Calculated properties

| formula | symmetry | system | method | remark | conduction band minimum below the vacuum level [eV] | experimental value |
|---|---|---|---|---|---|---|
| Ge-I (001) | - | 4.3 Å film, hydrogen-capped | DFT-PBE | - | 3.39 | - |
| ottemannite Sn$_{2}$S$_{3}$ (010) | - | 5.7 Å film | DFT-PBE | - | 4.10 | Sn2S3 (Pnma): electron affinity 3.56 eV (single crystal, 300 K, XPS and IPES) |
| KNaH$_{2}$ (110) | P4/mmm | 7.7 Å film | DFT-PBEsol | - | 1.10 | - |
| MgZn$_{4}$SeTe$_{4}$ (100) | Imm2 | 6.5 Å film | DFT-PBEsol | - | 3.64 | - |
| InAlAsSb (11-20) | R3m | 4.4 Å film | DFT-PBE | - | 3.67 | - |
| hexagonal diamond Sn | P63/mmc | (0001) surface, 7.6 Å film, hydrogen-capped | r²SCAN+SOC | - | 4.33 | - |
| Al2NP | R3m | (11-20) surface, 6.9 Å film | DFT-HSE06 | - | 3.53 | - |
| InGaSe$_{2}$ | R3m | two-dimensional crystal, 2 layers | PBEsol+D3(BJ) | doubtful | 4.78 | - |
| HfSSe | - | sheet | DFT-PBEsol | - | 5.08 | - |
| Na2Te | - | (110) film, about 8 Å thick, with K for the outermost Na | DFT-PBE | - | 1.77 | - |
| SiGe (001) | Pmma | 16.8 Å film, hydrogen-capped | DFT-PBEsol | - | 3.86 | - |
| MgTiO3 | - | (0001) film, about 9 Å thick, with Sn for the outermost Mg | HSE03 | - | 2.59 | - |
| SnSeS | P1 | two-dimensional crystal, 1 layer | DFT (LDA) | doubtful | 5.57 | - |
| WSeTe | P-3m1 | two-dimensional crystal, 2 layers | DFT (LDA) | - | 3.49 | - |
| GeBi$_{2}$Se$_{4}$ | R3m | two-dimensional crystal, 1 layer | DFT-r2SCAN | doubtful | 4.73 | - |
| Ta2O5 | Cmmm | (010) surface, 19.7 Å film | DFT-r2SCAN | - | 4.48 | Ta2O5 (phase not stated): electron affinity 3.3 eV |